{"formula": "the transition state for diffusion of Si into the Al-terminated Al3Ta(110) surface", "case": "1.4 Si atoms/nm², between its most stable site on the surface and that 2.15 to 5 Å deep", "xc": "rev-vdW-DF2", "remark": "the saddle leads to a state with a displaced host atom", "lower of the two Si vibrational frequencies perpendicular to the path (host atoms fixed) [cm⁻¹]": 346, "ν_⊥(Si) (higher of two modes perpendicular to the path, fixed host) [cm⁻¹]": 394}
{"formula": "the gas-phase dissociation BH3(NHMe2) → BH3 + HNMe2", "xc": "CCSD(T)//ωB97X-D3(BJ)", "remark": "not checked against measurements", "D_0 [eV]": 1.53}
{"formula": "the reaction Rh(cod)(Cp)* + H* → Rh(cod)* + CpH* on Rh(111)", "case": "cod: 1,5-cyclooctadiene", "xc": "harmonic transition-state theory on RPBE//rev-vdW-DF2", "remark": "the path may rise further; only an estimate, as no saddle converged", "lg(k_f/s⁻¹) at 200 °C, site-normalised, unit coverages": 3.6, "lg(k_f/s⁻¹) at 300 °C, site-normalised, unit coverages": 5.2, "lg(k_f/s⁻¹) at 400 °C, site-normalised, unit coverages": 6.3, "common logarithm of the rate constant of the back reaction in s⁻¹ per site, at 300 °C and unit coverages": -1.8}
{"formula": "initially bare amorphous HfO2, after replacing 5.0 O per nm² by 2 Cl each", "case": "reaction O(surface) + 2 HCl(g) → 2 Cl(surface) + H2O(g), 1.20 nm² cell", "xc": "rev-vdW-DF2//r2SCAN+rVV10", "remark": "not checked against measurements; a rebuilt layer, which a real surface needn't reach; one patch of a glass that a learned potential made", "average ΔE of reaction over the coverage range from zero to the present coverage [eV]": -1.24, "mean reaction energy between 2.5 nm⁻² and this coverage [eV]": -0.68}
{"formula": "gaseous GeHI⁻", "case": "doublet, anion of: iodogermylene", "xc": "ωB97X-D3(BJ)", "Hirshfeld atomic charge of Ge [e]": -0.38, "Hirshfeld atomic charge of H [e]": -0.17, "Hirshfeld atomic charge of I [e]": -0.45, "Hirshfeld spin population ρ_spin(Ge)": 0.88, "Hirshfeld spin population ρ_spin(H)": 0.03, "Hirshfeld spin population ρ_spin(I)": 0.08}
{"formula": "clean (110) surface of molybdenum in comparison with amorphous SiO₂ bearing 4.1 OH per square nanometer", "case": "initial uptake of MoCl5 after the inhibitor benzaldehyde (100 Pa; a layer with a one-molecule gap in each cell wherever it stays), precursor pressure at the surface 10 Pa", "xc": "transition-state theory on rev-vdW-DF2//r2SCAN+rVV10 (no better than guessing on published processes)", "remark": "this method missed its lab check on sticking probabilities; first steps on ideal surfaces, not a film's selectivity; one patch of a glass that a learned potential made; the slab has a lower form; this approach missed its lab check on selectivity; uptake on Mo(110) may be too high; uptake on SiO2 may be too low", "log10 of the ratio of the uptake rate on Mo(110) to that on SiO₂ at 250 °C": 2.0, "log10 of the ratio of the uptake rate on Mo(110) to that on SiO₂ at 400 °C": 2.5, "log10 of the ratio of the uptake rate on Mo(110) to that on SiO₂ at 550 °C": 2.8}
{"formula": "amorphous InGaZnO_x (In/Ga/Zn molar ratio 10/1/1)", "case": "O atom (bonded to 3 In and 1 Zn; 3.39 Å from the defect) at an O vacancy holding one H (charge +1; as H on metal; the missing O was bonded to 3 In; nearest metals In at 1.9 Å, In at 2.2 Å, In at 2.8 Å, In at 3.3 Å and In at 3.6 Å)", "xc": "LAK on r2SCAN geometries", "remark": "such values missed their lab check; a learned potential made the glass", "electric quadrupole coupling constant C_Q of the O-17 nucleus [MHz]": 3.33}
{"formula": "diamond (carbon)", "case": "interstitial Al atom, +2 charge state with 1 unpaired e⁻, excluding scattering by free carriers", "xc": "PBEsol (partly with r2SCAN force constants) + T-matrix and Boltzmann transport", "remark": "the same calculation in r2SCAN missed its lab check on dopants that give free carriers; leaves out scattering by the defect's spin or reorientation; rough, as it's largely extrapolated to long waves; from a small supercell, whose images affect the defect strongly", "κ_ph (T = 300 K, n_def = 1 × 10²¹ cm⁻³) [W/mK]": 204}
{"formula": "gas-phase dissociation Si(NH2)(NMe2)2 → Si(NH2)(NMe2) + NMe2", "xc": "r2SCAN-D4//ωB97X-D3(BJ)", "remark": "not checked against measurements", "D_0 [eV]": 1.88}
{"formula": "N vacancy in a stack of monoclinic HfO2(010) between TiN(001) electrodes with 7.5 more O per nm²", "case": "4.4 angstrom beneath interface no. 1 within the electrode, bonding partners 6 Ti, 9.4×10¹³ per square centimetre", "xc": "r²SCAN", "remark": "one site in one model; only its sign was checked against measurements", "electron Schottky barrier shift (positive if the effective work function rises) [eV]": -0.01}
{"formula": "isolated system of one neutral sodium atom and one neutral cadmium atom", "case": "lowest electronic state identified", "xc": "scalar-relativistic r2SCAN", "HOMO energy at 1.1 Å [eV]": -3.51, "HOMO energy at 1.2 Å [eV]": -3.17, "HOMO energy at 1.3 Å [eV]": -2.95, "HOMO energy at 1.4 Å [eV]": -2.81, "HOMO energy at 1.5 Å [eV]": -2.69, "HOMO energy at 1.6 Å [eV]": -2.90}
{"formula": "diamond cubic Si", "sg": "Fd-3m", "case": "interstitial Co, charge +1, spin 1, about Td symmetry, nucleus: Si with 4 Si at 2.36 to 2.39 Å and 1 Co at 2.74 Å, 2.74 Å from the atom with the most spin, mean of 6 alike", "xc": "HSE06", "remark": "the isotropic part lacks core polarization", "isotropic hyperfine constant a(²⁹Si) [MHz]": -7.59, "b(²⁹Si) (A∥ = a + 2b) [MHz]": -0.70}
{"formula": "SiH₃SiH₂(ads) on Ru(10-11)", "xc": "rev-vdW-DF2", "remark": "some starts fell apart, so it may be short-lived", "nearest-neighbour Si_ads–Ru_surf distance [Å]": 2.35, "nearest-neighbour H_ads–Ru_surf distance [Å]": 1.73, "longest Si–H bond in the adsorbed species [Å]": 1.76, "intramolecular Si–Si bond length of the adsorbed species [Å]": 2.34}
{"formula": "Ge(110) surface with H termination", "case": "reaction SnH4(g) + H* → SnH3* + H2(g) (exchange with a surface group; the two bonds swap partners) at a surface Ge atom, surface cell area 1.36 nm²", "xc": "transition-state theory on rev-vdW-DF2//r2SCAN+rVV10", "remark": "not checked against measurements", "log rate (base 10, s⁻¹ per free site) with the gas at 1 Torr as the initial state, at 300 °C": -8.8, "log rate (base 10, s⁻¹ per free site) with the gas at 1 Torr as the initial state, at 400 °C": -7.0, "log rate (base 10, s⁻¹ per free site) with the gas at 1 Torr as the initial state, at 500 °C": -5.6}
{"formula": "tantalum heminitride", "sg": "No. 162", "case": "vacancy-mediated migration of Mo, on the Ta sublattice, in a pair with one Ta vacancy", "xc": "PBEsol on r2SCAN geometries", "remark": "not checked against measurements; activation energies built on it missed their lab check", "barrier to migration parallel to the (001) plane [eV]": 3.68, "upper bound on the migration barrier for three-dimensional diffusion [eV]": 4.48, "highest saddle-point energy for solute jumps, relative to the most stable solute–vacancy pair [eV]": 3.53}
{"formula": "Ti2N", "sg": "P42/mnm", "case": "Au migration by the vacancy mechanism, on Ti's site, paired with a vacancy of Ti", "xc": "r²SCAN", "remark": "this method missed its lab check", "diffusion activation energy at constant vacancy concentration [eV]": 0.82}